Computed values

- InGaZnO4 (amorphous), In atom (bonded to 4 O and 1 H; to 5 O without the defect; 1.87 Å from the defect) at an O vacancy holding one H (charge +1; as H on metal; the missing O was bonded to 2 In and 2 Zn; nearest metals Zn at 1.9 Å, In at 2.0 Å, In at 2.4 Å, Zn at 2.5 Å and Zn at 3.8 Å): LAK on r²SCAN geometries (remark: such values missed their lab check, which had only other elements; a learned potential made the glass) ¹¹⁵In C_Q 285 MHz
- non-crystalline In-Zn oxide of metal composition In:Zn = 1:3, In atom (bonded to 5 O at 2.08 to 2.27 Å), defect-free, quenched sample 4: HSE06 on r²SCAN geometries (remark: such values missed their lab check, which had only other elements; a learned potential made the glass) ¹¹⁵In C_Q -81 MHz
- non-crystalline In–Ga–Zn oxide with [In]:[Ga]:[Zn] = 2:1:1, In atom (bonded to 5 O; 3.66 Å from the defect) at interstitial H (charge +1; as a hydroxyl; nearest metals Zn at 2.6 Å, In at 2.6 Å, In at 2.6 Å, Zn at 3.0 Å and Ga at 3.0 Å): LAK on r²SCAN geometries (remark: such values missed their lab check, which had only other elements; a learned potential made the glass) ¹¹⁵In C_Q 157 MHz
- non-crystalline In–Ga–Zn oxide with [In]:[Ga]:[Zn] = 3:1:1, In atom (bonded to 6 O; 3.07 Å from the defect) at interstitial H (charge -1; as a hydroxyl; nearest metals In at 2.5 Å, Zn at 2.7 Å, In at 2.7 Å, In at 2.8 Å and In at 3.1 Å): LAK on r²SCAN geometries (remark: such values missed their lab check, which had only other elements; a learned potential made the glass; it may ionize in a larger cell; metals trap two of the electrons, and in HSE06 such forms are almost never as stable as charge +1; includes a lasting rearrangement of the glass) ¹¹⁵In C_Q 88 MHz
- non-crystalline In–Ga–Zn oxide with [In]:[Ga]:[Zn] = 5:1:3, In atom (bonded to 6 O at 2.11 to 2.32 Å), defect-free, quenched sample 3: r²SCAN with semicore states (remark: such values missed their lab check, which had only other elements; a learned potential made the glass) ¹¹⁵In C_Q -176 MHz
- non-crystalline In–Ga–Zn oxide with [In]:[Ga]:[Zn] = 2:2:1, In atom (bonded to 6 O at 2.13 to 2.35 Å), defect-free, quenched sample 3: LAK on r²SCAN geometries (remark: such values missed their lab check, which had only other elements; a learned potential made the glass) ¹¹⁵In C_Q 136 MHz
- non-crystalline In-Ga oxide of metal composition In:Ga = 1:1, In atom (bonded to 5 O; to 6 O without the defect; 3.88 Å from the defect) at interstitial H (charge -1; as H on metal; nearest metals Ga at 1.7 Å, In at 2.0 Å, In at 2.7 Å, Ga at 3.0 Å and In at 3.6 Å): r²SCAN (remark: such values missed their lab check, which had only other elements; a learned potential made the glass; usually not the lowest form at this charge) ¹¹⁵In C_Q 140 MHz, electric-field-gradient (EFG) asymmetry η 0.61
- amorphous In-Ga-Zn oxide (In:Ga:Zn = 1:4:1), In atom (with a share of the trapped electrons; neighbours O at 2.13, 2.18, 2.20 and 2.26 Å; nearest metal Ga at 2.65 Å; 4.54 Å from the defect) at interstitial H (charge -1; as a hydroxyl; nearest metals Ga at 2.4 Å, In at 2.4 Å, Ga at 2.6 Å, Ga at 2.7 Å and Ga at 3.3 Å): HSE06 on r²SCAN geometries (remark: such values missed their lab check, which had only other elements; a learned potential made the glass; metals trap two of the electrons, and in HSE06 such forms are almost never as stable as charge +1; includes a lasting rearrangement of the glass; the sign means little, as η is near 1) ¹¹⁵In C_Q -271 MHz, electric-field-gradient (EFG) asymmetry η 0.87
- non-crystalline In–Ga–Zn oxide with [In]:[Ga]:[Zn] = 1:1:4, In atom (bonded to 5 O at 2.09 to 2.19 Å), defect-free, quenched sample 3: LAK on r²SCAN geometries (remark: such values missed their lab check, which had only other elements; a learned potential made the glass) ¹¹⁵In C_Q -128 MHz
- non-crystalline In–Ga–Zn oxide with [In]:[Ga]:[Zn] = 2:1:2, In atom (neighbours O at 2.09, 2.17, 2.18, 2.21, 2.34 and 2.54 Å; nearest metal Zn at 3.07 Å; 3.59 Å from the defect) at an O vacancy (charge +2; the missing O was bonded to 2 In and 2 Zn; nearest metals In at 2.4 Å, Zn at 2.7 Å, In at 2.8 Å, Zn at 3.2 Å and In at 3.6 Å): LAK on r²SCAN geometries (remark: such values missed their lab check, which had only other elements; a learned potential made the glass; includes a lasting rearrangement of the glass) ¹¹⁵In C_Q 280 MHz, electric-field-gradient (EFG) asymmetry η 0.71
- non-crystalline In–Ga–Zn oxide with [In]:[Ga]:[Zn] = 3:1:2, In atom (bonded to 5 O and 1 H; to 6 O without the defect; 2.10 Å from the defect) at an O vacancy holding one H (charge +1; as H on metal; the missing O was bonded to 2 In, 1 Ga and 1 Zn; nearest metals Zn at 1.8 Å, In at 2.0 Å, In at 2.1 Å, Ga at 2.8 Å and Ga at 3.5 Å): HSE06 on r²SCAN geometries (remark: such values missed their lab check, which had only other elements; a learned potential made the glass) ¹¹⁵In C_Q -212 MHz
- amorphous In-Zn oxide (In:Zn = 5:1), In atom (bonded to 6 O at 2.13 to 2.31 Å), defect-free, quenched sample 1: HSE06 on r²SCAN geometries (remark: such values missed their lab check, which had only other elements; a learned potential made the glass) ¹¹⁵In C_Q -27 MHz
- non-crystalline In–Ga–Zn oxide with [In]:[Ga]:[Zn] = 1:3:6, In atom (bonded to 5 O; to 6 O without the defect; 2.82 Å from the defect) at an O vacancy (charge 0; the missing O was bonded to 1 In, 2 Ga and 1 Zn; nearest metals Ga at 1.6 Å, Ga at 1.7 Å, Zn at 1.8 Å, In at 2.8 Å and Ga at 3.2 Å): r²SCAN (remark: such values missed their lab check, which had only other elements; a learned potential made the glass; the sign means little, as η is near 1) ¹¹⁵In C_Q -335 MHz, electric-field-gradient (EFG) asymmetry η 0.96
- non-crystalline In–Ga–Zn oxide with [In]:[Ga]:[Zn] = 1:1:2, In atom (bonded to 5 O at 2.04 to 2.23 Å), defect-free, quenched sample 2: r²SCAN with semicore states (remark: such values missed their lab check, which had only other elements; a learned potential made the glass; the sign means little, as η is near 1) ¹¹⁵In C_Q -337 MHz
- In2O3 (amorphous), In atom (bonded to 5 O; 3.91 Å from the defect) at an O vacancy (charge +2; the missing O was bonded to 3 In; nearest metals In at 2.4 Å, In at 2.6 Å, In at 2.8 Å, In at 3.8 Å and In at 3.9 Å): HSE06 on r²SCAN geometries (remark: such values missed their lab check, which had only other elements; a learned potential made the glass) ¹¹⁵In C_Q 255 MHz
- amorphous In-Ga-Zn oxide (In:Ga:Zn = 10:1:1), In atom (bonded to 5 O at 2.02 to 2.22 Å), defect-free, quenched sample 2: LAK on r²SCAN geometries (remark: such values missed their lab check, which had only other elements; a learned potential made the glass) ¹¹⁵In C_Q -198 MHz
- non-crystalline In-Ga oxide of metal composition In:Ga = 3:1, In atom (bonded to 5 O; to 6 O without the defect; 2.65 Å from the defect) at interstitial H (charge -1; as a hydroxyl; nearest metals In at 2.7 Å, In at 2.7 Å, In at 2.7 Å, Ga at 2.8 Å and In at 3.2 Å): HSE06 on r²SCAN geometries (remark: such values missed their lab check, which had only other elements; a learned potential made the glass; metals trap two of the electrons, and in HSE06 such forms are almost never as stable as charge +1; includes a lasting rearrangement of the glass) ¹¹⁵In C_Q -125 MHz
- non-crystalline In-Zn oxide of metal composition In:Zn = 2:1, In atom (with a share of the trapped electrons; neighbours O at 2.08, 2.13 and 2.13 Å; nearest metal In at 2.71 Å; 3.49 Å from the defect) at interstitial H (charge -1; as a hydroxyl; nearest metals Zn at 2.2 Å, In at 2.6 Å, Zn at 2.9 Å, In at 3.1 Å and In at 3.1 Å): LAK on r²SCAN geometries (remark: such values missed their lab check, which had only other elements; a learned potential made the glass; the structure isn't a minimum in HSE06; it may ionize in a larger cell; metals trap two of the electrons, and in HSE06 such forms are almost never as stable as charge +1; includes a lasting rearrangement of the glass) ¹¹⁵In C_Q 135 MHz, electric-field-gradient (EFG) asymmetry η 0.80
- non-crystalline In-Ga oxide of metal composition In:Ga = 1:2, In atom (bonded to 6 O at 2.07 to 2.23 Å), defect-free, quenched sample 2: r²SCAN (remark: such values missed their lab check, which had only other elements; a learned potential made the glass) ¹¹⁵In C_Q 139 MHz, electric-field-gradient (EFG) asymmetry η 0.53
- non-crystalline In–Ga–Zn oxide with [In]:[Ga]:[Zn] = 2:1:3, In atom (bonded to 5 O at 2.08 to 2.37 Å), defect-free, quenched sample 2: r²SCAN with semicore states (remark: such values missed their lab check, which had only other elements; a learned potential made the glass) ¹¹⁵In C_Q -267 MHz
- non-crystalline In–Ga–Zn oxide with [In]:[Ga]:[Zn] = 4:1:1, In atom (bonded to 5 O; 3.92 Å from the defect) at an O vacancy (charge +2; the missing O was bonded to 2 In and 1 Ga; nearest metals In at 2.1 Å, In at 2.2 Å, Ga at 2.2 Å, In at 3.2 Å and In at 3.9 Å): HSE06 on r²SCAN geometries (remark: such values missed their lab check, which had only other elements; a learned potential made the glass) ¹¹⁵In C_Q 259 MHz
- amorphous In-Ga-Zn oxide (In:Ga:Zn = 5:1:6), In atom (bonded to 5 O; 2.74 Å from the defect) at an O vacancy holding one H (charge +1; as H on metal; the missing O was bonded to 1 In, 1 Ga and 1 Zn; nearest metals Zn at 1.8 Å, Ga at 2.0 Å, In at 2.7 Å, Zn at 3.3 Å and Zn at 3.4 Å): HSE06 on r²SCAN geometries (remark: such values missed their lab check, which had only other elements; a learned potential made the glass) ¹¹⁵In C_Q 258 MHz
- amorphous In-Ga oxide (In:Ga = 2:1), In atom (bonded to 6 O; 3.26 Å from the defect) at interstitial H (charge -1; as a hydroxyl; nearest metals In at 2.5 Å, Ga at 2.5 Å, In at 2.6 Å, In at 2.6 Å and In at 2.9 Å): r²SCAN (remark: such values missed their lab check, which had only other elements; a learned potential made the glass; it may ionize in a larger cell; metals trap two of the electrons, and in HSE06 such forms are almost never as stable as charge +1; includes a lasting rearrangement of the glass) ¹¹⁵In C_Q 253 MHz, electric-field-gradient (EFG) asymmetry η 0.38
- amorphous In-Ga-Zn oxide (In:Ga:Zn = 4:2:3), In atom (bonded to 5 O; 3.90 Å from the defect) at an O vacancy holding one H (charge +1; as H on metal; the missing O was bonded to 1 In, 1 Ga and 2 Zn; nearest metals Ga at 1.7 Å, Zn at 2.1 Å, In at 2.5 Å, Zn at 2.8 Å and Zn at 3.5 Å): r²SCAN (remark: such values missed their lab check, which had only other elements; a learned potential made the glass) ¹¹⁵In C_Q 233 MHz, electric-field-gradient (EFG) asymmetry η 0.83